Calculations on W substituting for Mo (WMo) in MoTaS$_2$Se$_2$ (P$\bar{6}$m2, No. 187) (1/4 substitution) with SevenNet-l3i5 (machine-learned potential) (remark: doubtful: it includes the strain energy of another functional's geometry) yield a substitution energy of 0.11 eV.